DFT (LDA) predicts that CdI2-type hafnium disulphide (+3% biaxial strain in the (0001) plane, other dimensions held) has an effective mass of electrons of 0.68 m_e.

MACE-MPA-0 (machine-learned potential) predicts that monoclinic AuGaS$_{2}$ (C2/m) (remark: without LO-TO splitting) has an ω$_{max}$(Γ) of 273 cm^-1.

PBE0@PBE gives hexagonal La$_{2}$P$_{2}$TeZn (P-6m2) (-0.75% biaxial strain in the (0001) plane) a theoretical E$_{gap}$ of 2.6 eV.

DFT-PBEsol predicts that SnCd3Hf4O12 (Im-3) (on the lattice of SnZn3Hf4O12) has a mean NN distance of 2.086 angstrom and an average distance from the Cd site to its 4 nearest neighbors of 2.181 angstrom.